Rh3Be2Si (space group P-3m1)
functional: r²SCAN
density ρ: 8.77 g/cm3
energy above the convex hull of competing phases: -29 meV per atom
cohesive energy Ec: 5.63 eV atom⁻¹
density of states at the Fermi energy: 0.16 per eV per atom

manganese chromium fluoride MnCrF₅ (space group C2/c, No. 15)
functional: r2SCAN+U
E_f: -3.0 eV atom⁻¹